According to DFT (r2SCAN), an O atom (bonded to 1 Ga and 2 Zn; 2.76 Å from the defect) at interstitial H (charge +1; as a hydroxyl; nearest metals Ga at 2.3 Å, Ga at 2.3 Å, Zn at 2.5 Å, In at 2.9 Å and In at 3.0 Å) in low-density a-InGaZnO4 (ρ = 5.53 g/cm³) (remark: such values missed their lab check; a learned potential made the glass; includes a lasting rearrangement of the glass) has a quadrupole coupling C_Q of ¹⁷O of 4.94 MHz and a field-gradient asymmetry η of 0.79. At the HSE06 on r²SCAN geometries level, an O atom (neighbours Ga at 1.88 Å (which has 4 O), In at 2.19 Å (6 O), In at 2.21 Å (5 O), In at 2.43 Å (5 O); 3.59 Å from the defect) at interstitial H (charge -1; as H on metal; nearest metals In at 1.9 Å, In at 2.2 Å, In at 2.5 Å, In at 3.4 Å and In at 3.6 Å) in amorphous In-Ga-Zn oxide (In:Ga:Zn = 10:1:1) (remark: such values missed their lab check; a learned potential made the glass; usually not the lowest form at this charge; includes a lasting rearrangement of the glass) shows a quadrupole coupling C_Q of ¹⁷O of -3.45 MHz and a field-gradient asymmetry η of 0.58. At the LAK on r²SCAN geometries level, an O atom (bonded to 2 In and 2 Zn at 1.95 to 2.19 Å) (the lower in coupling of 2 such) in amorphous In-Ga-Zn oxide (In:Ga:Zn = 5:1:3) (defect-free, quenched sample 2) (remark: such values missed their lab check; a learned potential made the glass) shows a quadrupole coupling C_Q of ¹⁷O of -1.43 MHz. At the HSE06 on r²SCAN geometries level, an O atom (bonded to 3 In; 3.75 Å from the defect) at interstitial H (charge -1; as H on metal; nearest metals In at 1.9 Å, In at 2.0 Å, In at 2.8 Å, In at 2.8 Å and In at 3.1 Å) in am-In2O3 (remark: such values missed their lab check; a learned potential made the glass; usually not the lowest form at this charge; includes a lasting rearrangement of the glass) shows a quadrupole coupling C_Q of ¹⁷O of 5.72 MHz. At the HSE06 on r²SCAN geometries level, an O atom (bonded to 2 Ga and 1 Zn; 3.08 Å from the defect) at an O vacancy (charge +2; the missing O was bonded to 2 Ga and 1 Zn; nearest metals Zn at 2.7 Å, Ga at 2.7 Å, Ga at 3.1 Å, Zn at 3.7 Å and Ga at 3.8 Å) in amorphous Ga-Zn-O with Ga:Zn = 1:1 (remark: such values missed their lab check; a learned potential made the glass) shows a quadrupole coupling C_Q of ¹⁷O of 4.56 MHz. According to LAK on r²SCAN geometries, an O atom (bonded to 1 Ga and 2 Zn; 2.93 Å from the defect) at an O vacancy holding two H (charge +2; as one H on metal and a hydroxyl; the missing O was bonded to 1 In, 1 Ga and 2 Zn; nearest metals Ga at 1.9 Å, Zn at 2.0 Å, Zn at 2.2 Å, In at 3.1 Å and Ga at 3.5 Å) in amorphous multicomponent oxide with In, Ga and Zn cations in a mole ratio of 1:3:6 (remark: such values missed their lab check; a learned potential made the glass) has a quadrupole coupling C_Q of ¹⁷O of 4.57 MHz. At the DFT (r2SCAN) level, an O atom (bonded to 2 Ga and 2 Zn at 1.92 to 2.10 Å) in amorphous Ga-Zn oxide (Ga:Zn = 5:1) (defect-free, quenched sample 1) (remark: such values missed their lab check; a learned potential made the glass; the sign means little, as η is near 1) shows a quadrupole coupling C_Q of ¹⁷O of -1.69 MHz and a field-gradient asymmetry η of 0.96. At the HSE06 on r²SCAN geometries level, an O atom (bonded to 3 Ga; 2.93 Å from the defect) at interstitial H (charge -1; as H on metal; nearest metals Ga at 1.6 Å, Zn at 1.8 Å, Ga at 2.9 Å, Ga at 3.2 Å and Zn at 3.2 Å) in amorphous Ga-Zn-O with Ga:Zn = 2:1 (remark: such values missed their lab check; a learned potential made the glass; usually not the lowest form at this charge; includes a lasting rearrangement of the glass) shows a quadrupole coupling C_Q of ¹⁷O of 5.29 MHz. According to LAK on r²SCAN geometries, an O atom (bonded to 1 In, 1 Ga and 1 Zn; 2.89 Å from the defect) at interstitial H (charge -1; as H on metal; nearest metals In at 1.9 Å, In at 1.9 Å, Zn at 3.5 Å, Zn at 3.5 Å and In at 3.6 Å) in amorphous multicomponent oxide with In, Ga and Zn cations in a mole ratio of 4:2:3 (remark: such values missed their lab check; a learned potential made the glass; usually not the lowest form at this charge; includes a lasting rearrangement of the glass) has a quadrupole coupling C_Q of ¹⁷O of 3.14 MHz. According to DFT (r2SCAN), an O atom (bonded to 2 In, 1 Ga and 1 Zn; to 1 In, 1 Ga and 1 Zn without the defect; 2.96 Å from the defect) at an O vacancy holding two H (charge 0; as two H on metals; the missing O was bonded to 1 In, 1 Ga and 2 Zn; nearest metals In at 1.9 Å, Zn at 2.4 Å, Zn at 2.4 Å, Ga at 2.7 Å and Zn at 3.4 Å) in amorphous multicomponent oxide with In, Ga and Zn cations in a mole ratio of 1:1:2 (remark: such values missed their lab check; a learned potential made the glass; includes a lasting rearrangement of the glass) has a quadrupole coupling C_Q of ¹⁷O of 1.59 MHz and a field-gradient asymmetry η of 0.80. According to DFT (r2SCAN), an O atom (bonded to 3 In and 1 Ga; 3.67 Å from the defect) at interstitial H (charge -1; as H on metal; nearest metals In at 1.9 Å, In at 2.3 Å, In at 2.7 Å, In at 3.2 Å and Ga at 3.4 Å) in amorphous In-Ga-O with In:Ga = 1:1 (remark: such values missed their lab check; a learned potential made the glass; usually not the lowest form at this charge) has a quadrupole coupling C_Q of ¹⁷O of 2.92 MHz and a field-gradient asymmetry η of 0.74. According to HSE06 on r²SCAN geometries, an O atom (bonded to 1 In and 2 Ga; 3.64 Å from the defect) at an O vacancy holding one H (charge -1; as H on metal; the missing O was bonded to 3 Ga; nearest metals Ga at 1.6 Å, Ga at 1.8 Å, Ga at 2.1 Å, Ga at 3.4 Å and Ga at 3.6 Å) in amorphous In-Ga-Zn oxide (In:Ga:Zn = 1:3:2) (remark: such values missed their lab check; a learned potential made the glass; metals trap two of the electrons, and in HSE06 such forms are almost never as stable as charge +1) has a quadrupole coupling C_Q of ¹⁷O of 2.50 MHz. At the DFT (r2SCAN) level, an O atom (bonded to 3 Ga; 3.36 Å from the defect) at interstitial H (charge +1; as a hydroxyl; nearest metals Ga at 2.3 Å, Ga at 2.6 Å, Ga at 2.6 Å, Ga at 2.7 Å and Ga at 2.9 Å) in amorphous In-Ga oxide (In:Ga = 1:5) (remark: such values missed their lab check; a learned potential made the glass) shows a quadrupole coupling C_Q of ¹⁷O of 5.20 MHz and a field-gradient asymmetry η of 0.61. According to LAK on r²SCAN geometries, an O atom (bonded to 3 Ga; 3.18 Å from the defect) at interstitial H (charge +1; as a hydroxyl; nearest metals Ga at 2.4 Å, Ga at 2.5 Å, Ga at 2.8 Å, Ga at 3.3 Å and Ga at 3.3 Å) in am-Ga2O3 (remark: such values missed their lab check; a learned potential made the glass; includes a lasting rearrangement of the glass) has a quadrupole coupling C_Q of ¹⁷O of 5.16 MHz. According to LAK on r²SCAN geometries, an O atom (neighbours Ga at 1.83 Å (which has 3 O), Zn at 1.90 Å (4 O), Zn at 2.02 Å (5 O); 2.44 Å from the defect) at an O vacancy holding one H (charge -1; as H on metal; the missing O was bonded to 2 Ga and 1 Zn; nearest metals Ga at 1.8 Å, Zn at 1.9 Å, Ga at 2.7 Å, Ga at 3.1 Å and Ga at 3.4 Å) in amorphous multicomponent oxide with In, Ga and Zn cations in a mole ratio of 1:1:4 (remark: such values missed their lab check; a learned potential made the glass; it may ionize in a larger cell; metals trap two of the electrons, and in HSE06 such forms are almost never as stable as charge +1; the sign means little, as η is near 1) has a quadrupole coupling C_Q of ¹⁷O of 2.56 MHz and a field-gradient asymmetry η of 0.96. According to LAK on r²SCAN geometries, an O atom (bonded to 2 In, 1 Ga and 1 Zn; 3.21 Å from the defect) at an O vacancy holding one H (charge -1; as H on metal; the missing O was bonded to 1 In and 2 Ga; nearest metals Ga at 1.8 Å, In at 2.1 Å, Ga at 2.7 Å, In at 3.2 Å and Zn at 3.3 Å) in amorphous In-Ga-Zn oxide (In:Ga:Zn = 2:1:1) (remark: such values missed their lab check; a learned potential made the glass; it may ionize in a larger cell; metals trap two of the electrons, and in HSE06 such forms are almost never as stable as charge +1; includes a lasting rearrangement of the glass) has a quadrupole coupling C_Q of ¹⁷O of -2.35 MHz. At the DFT (r2SCAN) level, an O atom (bonded to 3 Ga; 3.57 Å from the defect) at an O vacancy holding two H (charge +2; as one H on metal and a hydroxyl; the missing O was bonded to 1 In and 2 Ga; nearest metals Ga at 1.6 Å, Ga at 2.0 Å, In at 2.6 Å, Ga at 3.2 Å and Ga at 3.3 Å) in amorphous multicomponent oxide with In, Ga and Zn cations in a mole ratio of 1:4:1 (remark: such values missed their lab check; a learned potential made the glass) shows a quadrupole coupling C_Q of ¹⁷O of 3.97 MHz and a field-gradient asymmetry η of 0.19. According to r²SCAN with semicore states, an O atom (bonded to 2 In, 1 Ga and 1 Zn at 1.97 to 2.18 Å) in amorphous In-Ga-Zn oxide (In:Ga:Zn = 2:1:2) (defect-free, quenched sample 3) (remark: such values missed their lab check; a learned potential made the glass; the sign means little, as η is near 1) has a quadrupole coupling C_Q of ¹⁷O of 2.06 MHz. According to HSE06 on r²SCAN geometries, an O atom (bonded to 1 In and 2 Ga; 3.72 Å from the defect) at an O vacancy holding one H (charge +1; as H on metal; the missing O was bonded to 1 In and 2 Ga; nearest metals Ga at 1.9 Å, In at 2.0 Å, Ga at 2.9 Å, In at 3.1 Å and Zn at 3.3 Å) in amorphous multicomponent oxide with In, Ga and Zn cations in a mole ratio of 1:2:1 (remark: such values missed their lab check; a learned potential made the glass; includes a lasting rearrangement of the glass) has a quadrupole coupling C_Q of ¹⁷O of 6.38 MHz. At the LAK on r²SCAN geometries level, an O atom (bonded to 3 In; 3.71 Å from the defect) at interstitial H (charge +1; as a hydroxyl; nearest metals In at 2.6 Å, Zn at 2.6 Å, In at 2.7 Å, In at 3.1 Å and In at 3.2 Å) in amorphous In-Zn oxide (In:Zn = 2:1) (remark: such values missed their lab check; a learned potential made the glass; includes a lasting rearrangement of the glass) shows a quadrupole coupling C_Q of ¹⁷O of 4.41 MHz. According to DFT (r2SCAN), an O atom (bonded to 2 In and 1 Ga; 2.61 Å from the defect) at interstitial H (charge -1; as H on metal; nearest metals Ga at 1.6 Å, Zn at 1.7 Å, Ga at 2.5 Å, Ga at 3.0 Å and In at 3.0 Å) in amorphous multicomponent oxide with In, Ga and Zn cations in a mole ratio of 2:3:1 (remark: such values missed their lab check; a learned potential made the glass; usually not the lowest form at this charge; includes a lasting rearrangement of the glass) has a quadrupole coupling C_Q of ¹⁷O of 5.17 MHz and a field-gradient asymmetry η of 0.33. At the r²SCAN with semicore states level, an O atom (bonded to 1 In, 1 Ga and 2 Zn at 1.84 to 2.48 Å) in amorphous In-Ga-Zn oxide (In:Ga:Zn = 3:1:2) (defect-free, quenched sample 4) (remark: such values missed their lab check; a learned potential made the glass) shows a quadrupole coupling C_Q of ¹⁷O of 4.20 MHz.